Ag₂SiS₃ (Cmc2₁) was studied in r²SCAN shifted to the HSE06 gap, where its index of refraction along a at a wavelength of 589 nm equals 2.57, its nb(589 nm) equals 2.58 and its index of refraction for c-polarized light (589 nm) equals 2.61.

Ca2I3Br (P-3m1) was studied in r²SCAN+rVV10 shifted to the HSE06 gap, where its ordinary index no at 589 nm (E ⊥ c) equals 1.94 and its index of refraction for c-polarized light (589 nm) equals 1.92.

C₁₀H₁₆Cl₆ (C2/c) was studied in r²SCAN+rVV10 shifted to the HSE06 gap, where its index of refraction for c-polarized light (589 nm) equals 1.61, its index of refraction along a at a wavelength of 589 nm equals 1.70 and its nb(589 nm) equals 1.72.

Within r²SCAN+rVV10 shifted to the HSE06 gap, Sr₆P₂NBr₃ (C2/m) is found to have a n(589 nm, E ⊥ ab) of 2.38, a nb(589 nm) of 2.45 and an index of refraction along a at a wavelength of 589 nm of 2.45.

Within r²SCAN+rVV10 shifted to the HSE06 gap, Rb2ZnAsH (P21/m) is found to have a n at 589 nm along the indicatrix axis 3° from the crystallographic c axis of 2.31, a refractive index (589 nm, nearly ⊥ bc plane) of 2.46 and a nb(589 nm) of 3.16.

Within r²SCAN+rVV10 shifted to the HSE06 gap, C5H9Br3O2 (P21/m) is found to have a real part of the refractive index at 589 nm with the electric field 4° off the a axis of 1.64, a principal refractive index at 589 nm (axis nearly normal to the ab plane) of 1.78 and a nb(589 nm) of 1.79.

Within r²SCAN+U shifted to the HSE06 gap, NiRaAtO₆ (C2) is found to have a n at 589 nm along the indicatrix axis 6° from the crystallographic c axis of 2.14, a nb(589 nm) of 2.45 and a refractive index (589 nm, nearly ⊥ bc plane) of 2.62.

Within r²SCAN shifted to the HSE06 gap, LiNd5S8 (I-4) is found to have an ordinary index no at 589 nm (E ⊥ c) of 2.82 and an index of refraction for c-polarized light (589 nm) of 2.85.